DFT results

| formula | space group | system | method | remark | electron band mass [m_e] |
|---|---|---|---|---|---|
| zirconium titanium tin oxide Zr4Ti3SnO16 | Pmm2 | - | PBEsol | doubtful | 1.01 |
| ThOPo | P4/nmm | - | HSE06+D3(BJ) | - | 0.38 |
| MgCu2SiSSe3 | Cm | - | PBEsol+D3 | - | 0.16 |
| indium tantalum oxide InTaO3 | C2/m | - | MS1 | - | 0.63 |
| yttrium tantalate (YTaO4) | Pmn2_1 | - | r2SCAN | doubtful | 3.34 |
| Na2HgSnSe4 | I-4 | - | LDA | - | 0.18 |
| InSb3S2Te4 | P1 | - | optB86b-vdW | doubtful: the gap is so narrow that the bands may be inverted | 0.28 |
| yttrium bromide (YBr3) | R-3 | 2D sheet, number of layers: 2 | r²SCAN+D3(BJ) | - | 1.25 |
| GeBi2S4 | R-3m | 2D sheet, number of layers: 2 | r²SCAN+rVV10 | - | 0.16 |
| calcium palladium oxide CaPdO3 | P6_322 | - | optB88-vdW | doubtful | 2.05 |
| Al2Ge2O7 | C2/c | - | TPSS | - | 0.39 |
| Sn2PtS4Se2 | Cm | - | HISS | doubtful | 1.22 |
| magnesium tin selenide Mg4SnSe5 | Imm2 | - | vdW-DF2 | - | 0.78 |
| K2HgGeSe4 | I-42m | - | r2SCAN | - | 0.45 |
| beryllium zinc telluride BeZnTe2 | Cm | - | PBEsol | doubtful | 0.55 |
| cesium zinc tin telluride Cs2ZnSnTe4 | I-42m | - | r²SCAN+D3(BJ)+SOC | - | 0.42 |